First-principles data

Calculations on P on Al's site in alpha-Al2O3 (R-3c) (charge +2, C3 symmetry, atom: the defect's P, with 6 O as neighbours) with DFT-r2SCAN yield an on-site force constant (stiffest axis, with all other atoms held) of 36.5 eV/Å², an on-site force constant (middle axis, with all other atoms held) of 36.3 eV/Å² and an on-site force constant (softest axis, with all other atoms held) of 33.4 eV/Å².
With LAK on r²SCAN geometries, we obtain for an In atom (neighbours O at 2.07, 2.12, 2.13, 2.14 and 2.36 Å; nearest metal Zn at 3.20 Å; 2.57 Å from the defect) at an O vacancy (charge +2; the missing O was bonded to 1 In, 1 Ga and 1 Zn; nearest metals Zn at 2.3 Å, In at 2.6 Å, Ga at 2.7 Å, Zn at 3.2 Å and In at 3.4 Å) in amorphous InGaZnO4 (remark: such values missed their lab check, which had only other elements; a learned potential made the glass) a quadrupole coupling C_Q of ¹¹⁵In of -151 MHz and a field-gradient asymmetry η of 0.69.
With DFT-r2SCAN, we obtain for a H_i center in 2H-tungsten disulfide (#194) (2H polytype, at the measured lattice, charge +1, D3h symmetry, local vibrational mode: the 2nd highest of 3) a share of the mode's kinetic energy (on the defect's H) of 0.95 and an angle of the motion from the c axis (for the defect's H) of 0 degrees.
Calculations on the aqueous cleavage of the Si-H bond of Si(SiH3)3-H (a cluster model of silicon) by HF2⁻ with NH4⁺ (3 further explicit waters, etchant at 1 mol/L, its parts already together, associative path) with r²SCAN-D4/SMD//B3LYP-D4 (remark: this method missed its lab check) yield a Gibbs energy barrier at 25 °C (largest rise from the reactants or any minimum reached first) of 82.9 kJ/mol and a log10 of the Eyring rate per bond in s⁻¹ (25 °C, 1 mol/L of preassociated etchant) of -1.7.
With transition-state theory on r²SCAN+rVV10, we obtain for the reaction RuO4 → RuO4* (between the inhibitors) at a full inhibitor layer of butylphosphonic acid (bound by BuPO3H2 → PC4H10O3* + ½ H2; 5.7 per nm²), less one molecule per cell, on bare Ru(0001) (1.57 nm² cell, gas at 10 Pa) (remark: not checked against measurements; from a constrained structure, not a true saddle; other bonds change too; the adsorbed precursor is ionized, so this holds only at about one per cell; the reference layer relaxed to a lower form; the top may be a constrained point on the way into the layer; with estimated vibrations) a log10 of the prefactor of the reaction from the adsorbed state in s⁻¹ (250 °C) of 11.7 and a log10 of the rate constant of the reaction from the adsorbed state in s⁻¹ (250 °C) of 11.9.
Calculations on B-doped wurtzite AlN with B on 16.7% of cation sites (stress-free, one quasi-random Al40B8N48 cell) with r²SCAN+rVV10 yield a mean Born effective charge of Al (perpendicular to c) of 2.54 e, a mean Born effective charge of Al (along c) of 2.72 e, a mean Born effective charge of B (perpendicular to c) of 2.31 e, a mean Born effective charge of B (along c) of 2.32 e, a mean Born effective charge of N (perpendicular to c) of -2.50 e and a mean Born effective charge of N (along c) of -2.65 e.
Calculations on the gas-phase reaction AlCl3(thf) → AlCl3 + THF (thf: tetrahydrofuran) with a collision-limit estimate on ωB97M-V//PBE0-D3(BJ) (remark: not checked against measurements) yield a log10 of an upper bound on the high-pressure rate constant in s⁻¹ (200 °C) of 1.2, a log10 of an upper bound on the high-pressure rate constant in s⁻¹ (300 °C) of 4.2 and a log10 of an upper bound on the high-pressure rate constant in s⁻¹ (400 °C) of 6.3.
With DD-PBE0, we obtain for one added water molecule (whole or as two hydroxyls) in amorphous In-Ga-Zn oxide (In:Ga:Zn = 3:1:2) (at a site beside a void where it rests at charge 0 as two hydroxyls, with O bonded to Zn at 1.97 Å, Zn at 2.04 Å, In at 2.34 Å, and O bonded to Zn at 1.95 Å, Zn at 2.16 Å, In at 2.28 Å, Fermi level at the conduction band minimum, against water vapour) (remark: a learned potential made the glass; not checked against measurements, and a related check on crystals missed; without dispersion; one site in one model) a formation energy (charge 0) of -0.40 eV.
Calculations on the decomposition of surface-bound CH3NH to surface-bound CH2NH and hydrogen adatom on Mo(111) with optB88-vdW//rev-vdW-DF2 (remark: not checked against measurements) yield a reaction energy (each species adsorbed separately) of -0.15 eV.
Calculations on rhombohedral Y3Pd4 (#148) (r2SCAN structure) with HSE06 + Boltzmann transport with a constant relaxation time (remark: the same calculation in r2SCAN missed its lab check on Hall coefficients for a constant mean free path; the mean Hall coefficient's sign depends on the scattering that is assumed) yield an ordinary weak-field Hall coefficient at 295 K (negative if electron-like) (field along a) of -1.63 ×10⁻¹⁰ m³/C, an ordinary weak-field Hall coefficient at 295 K (negative if electron-like) (field along c) of 1.20 ×10⁻¹⁰ m³/C and an ordinary weak-field Hall coefficient at 295 K (negative if electron-like) (averaged over directions) of -0.688 ×10⁻¹⁰ m³/C.
Calculations on a Ga atom (bonded to 4 O; 3.41 Å from the defect) at interstitial H (charge -1; as a hydroxyl; nearest metals Ga at 2.5 Å, Zn at 2.7 Å, In at 2.8 Å, Ga at 3.4 Å and Zn at 3.6 Å) in amorphous multicomponent oxide with In, Ga and Zn cations in a mole ratio of 1:1:4 with HSE06 on r²SCAN geometries (remark: such values missed their lab check; a learned potential made the glass; metals trap two of the electrons, and in HSE06 such forms are almost never as stable as charge +1; includes a lasting rearrangement of the glass) yield a quadrupole coupling C_Q of ⁷¹Ga of 16.8 MHz.
Calculations on an As atom (bonded to 4 In at 2.61 to 2.89 Å; 1.9 Å into the InAs from the interface) in a stack of HfO2 on the In-terminated (001) face of InAs with DFT-HSE06 (remark: one small model of the interface) yield an intrinsic-atomic-orbital (IAO) charge of As (ground state) of -0.28 e.
Calculations on the reaction [CHO2]* + HfCp(NMe2)3 → NMe2* + [CHO2]Hf(C5H5)(NMe2)2* (HfCp(NMe2)3 = (cyclopentadienyl)tris(dimethylamido)hafnium) at a full inhibitor layer of HCOOH (bound by HCOOH → CHO2* + ½ H2; 6.7 per nm²), less one molecule per cell, on clean (111) surface of copper (1.48 nm² cell) with rev-vdW-DF2//r²SCAN+rVV10 (remark: not checked against measurements) yield a reaction energy (from the separated reactants to the adsorbed products) of -1.15 eV.
Calculations on the reaction Cu(hfac)(vtms)* → Cu(CF3C(O)CC(CF3)O)(vtms)* + H* on Al-terminated θ-CuAl2(001) (hfac: hexafluoroacetylacetonate, vtms: vinyltrimethylsilane, SiC5H12) with optB88-vdW//rev-vdW-DF2 (remark: the same calculation in rev-vdW-DF2 missed its lab check; it probably has a faster way to split) yield an activation barrier from the adsorbed reactant of 1.69 eV and an energy of the transition state relative to the gas-phase reactant of -2.00 eV.
With r²SCAN+rVV10, we obtain for the etch step (*Si)2(*SiH)Si(OH) + HBr(g) → (*Si)2(*SiH)SiBr + H2O(g) (HBr replacing OH) on Si(100)-(2×1), with one OH and one H on each dimer, and every OH on the same side of the row (1.18 nm² cell) (remark: the saddle covers only a later part of the step) a zero-point correction to the activation barrier (from the start of the path) of 0.07 eV and a zero-point correction to the transition-state energy (relative to the separated reactants) of 0.16 eV.
Calculations on Er-doped wurtzite AlN with Er on 4.17% of cation sites (stress-free, one quasi-random Al46Er2N48 cell) with DFT-r2SCAN (remark: the same calculation in r2SCAN+rVV10 missed its lab check) yield an electromechanical coupling kt² of 7.2 %.
Calculations on the C_Si–V_Si pair in α-quartz silica (#154) (charge -3, spin 1/2, about C1 symmetry, nucleus: O with 1 Si at 1.58 Å, 2.26 Å from the atom with the most spin) with DFT-HSE06 (remark: HSE06, which gave the structure, may spread the hole too far) yield a principal ¹⁷O hyperfine value (smallest in size) of -79.4 MHz, a principal ¹⁷O hyperfine value (middle in size) of -79.8 MHz, a principal ¹⁷O hyperfine value (largest in size) of -241 MHz and a core-polarization part of the isotropic ¹⁷O hyperfine coupling of 44.6 MHz.
Calculations on monoclinic Os4Al13 (#12) (r2SCAN structure, axes b < c < a) with LAK + Boltzmann transport with a constant relaxation time (remark: the same calculation in r2SCAN missed its lab check on Hall coefficients for a constant mean free path; so anisotropic that a polycrystal's value can lie far from the mean) yield an ordinary weak-field Hall coefficient at 295 K (negative if electron-like) (averaged over directions) of 8.35 ×10⁻¹⁰ m³/C.
With DFT-HSE06, we obtain for the F_i–H_i pair in monoclinic hafnium oxide (charge -1, spin 1/2, about C1 symmetry, nucleus: Hf with 7 O at 2.05 to 2.22 Å, 3.39 Å from the atom with the most spin) (remark: hardly checked against measurements for such a metal; this charge is never the stable one; the orbital term is left out, and may be large; the isotropic part lacks core polarization) a principal ¹⁷⁷Hf hyperfine value (smallest in size) of 17.2 MHz, a principal ¹⁷⁷Hf hyperfine value (middle in size) of 19.5 MHz and a principal ¹⁷⁷Hf hyperfine value (largest in size) of 19.7 MHz.
With PBE0-D3(BJ), we obtain for the gas-phase reaction SbMe2(tBu) → SbMe2 + tBu a Sb-C distance to the leaving ligand in the reactant of 2.203 Å, a total Wiberg-Mayer bond order to the leaving ligand of 0.86, a relaxed force constant of the bond that breaks of 176 N/m, a Bader charge on the leaving ligand in the reactant of -0.31 e and an electronic dissociation energy to unrelaxed fragments of 246 kJ/mol.
With DD-PBE0 on r²SCAN geometries, we obtain for cobalt interstitial in amorphous SiOCN with 11% hydrogen (charge +2, Fermi level at mid-gap, mean over cells' lowest sites) (remark: not checked against measurements; the glass is a bond-switching model) a solution energy (against a free Co atom) of -0.59 eV.
Calculations on the gas-phase reaction Ta(nBu)Cl4 → TaCl4 + nBu with a collision-limit estimate on ωB97M-V//PBE0-D3(BJ) (remark: not checked against measurements) yield a log10 of an upper bound on the high-pressure rate constant in s⁻¹ (200 °C) of -2.8, a log10 of an upper bound on the high-pressure rate constant in s⁻¹ (300 °C) of 1.2 and a log10 of an upper bound on the high-pressure rate constant in s⁻¹ (400 °C) of 4.0.
Calculations on an N atom (bonded to 2 C and Sn, and to Si of the surface) of intact adsorbed Sn(NMe2)4 on NH2/NH-terminated a-Si3N4 (4.3 NH2 nm⁻², 4.3 NH nm⁻²) (coverage 0.86 per nm²) with r²SCAN on r²SCAN+rVV10 geometries (remark: one small patch, and a learned potential made the glass; the surface is metastable, as it has a lower form; partly dissociated, with a bond stretched by over 18%; a bond of the surface opens) yield a Bader charge of N (ground state) of -1.49 e, a Bader charge of N (with the core hole, counting its charge) of -1.32 e and an adsorbate's gain of Bader electrons with the core hole (which overstates the charge transfer) of 0.19.
With r²SCAN+rVV10 with HSE06 band edges, we obtain for H on Te's site in trigonal Te (P3121) (in the growth that favours it most, with chemical potentials relative to the elements of -0.71 eV for H and 0 eV for Te) (remark: an unsure finite-size correction; not checked against measurements) a formation energy with Fermi level at valence band top (charge +1) of 1.77 eV, a formation energy with Fermi level at valence band top (charge -1) of 2.06 eV and a formation energy with Fermi level in mid gap of 1.75 eV.